Computed values

[DFT (PBEsol)] monoclinic AlGaPSb (space group Pm): bulk modulus K = 65 GPa
[DFT (PBEsol)] NaCl-type USb (001), 9.1 Å thick: near-Fermi-level density of states (DOS, window half-width ≈ 0.2 eV) = 3.561 states/eV per atom, electron spin polarization in an energy window around EF = 88.46 %, largest local magnetic moment (spin contribution) = 2.341 μB
[HISS] rhombohedral Li7TaO6 (space group R3), cobalt on the lithium site (CoLi) (site 1 of 3), sublattice concentration 1/14 (remark: doubtful): computed largest energy gap near the Fermi level = 3.438 eV
[TPSSh] rhombohedral In2AlN3 (space group R3): computed largest energy gap near the Fermi level = 1.272 eV, computed energy gap between occupied and unoccupied states = 1.272 eV